## Pd4AgO8 in C2/m, S substituting for O (site 2 of 3), 1 in 16
PBEsol results
substitutional energy: 0.34 eV

## LaPdHg in P31m, Co substituting for Pd (next to 6 Hg and 3 La), 1 in 9
r2SCAN results
density of states within about 0.4 eV of the Fermi energy: 0.675 states/eV per atom
electron spin polarization in an energy window around EF: -2.52 %
total spin moment ms of the cell: 1.539 μ_B
maximum local spin moment: 1.815 μ_B